{"formula": "(2×1) Si(100) with Br on every dimer atom, one each", "case": "etch step Br2(g) → Br (near the surface, with no covalent bond to it) + Br (on its neighbour Si), with none of the surface's bonds parted, where Br isn't free, but shares its unpaired electron with Br, 2.9 Å away (the first reaction of Br2 near the Si-Si back bond of (*Si)2(*SiBr)SiBr), simulation cell with a 1.18 nm² cross-section parallel to the surface", "xc": "r2SCAN+rVV10", "remark": "a structure isn't fully relaxed; the saddle may be that of another motion", "Br-Br distance at the transition state (a bond that the reaction breaks) [Å]": 3.44, "lower bound on the transition state's imaginary frequency [cm-1]": 47}